Calculations on MS2-LiB (P63/mmc) with DFT-r2SCAN yield an E_f of -0.20 eV/atom.
With DFT-PBE, we obtain for Ca3Pr6Cu2Bi9 (P-3, No. 147) an E_f of -0.80 eV/atom.
With r2SCAN+rVV10, we obtain for Ra2BiO3I (R-3, No. 148) an E_f of -2.16 eV/atom.
With DFT-r2SCAN, we obtain for NaCo2In9 (P6/mmm, No. 191) an E_f of -0.06 eV/atom.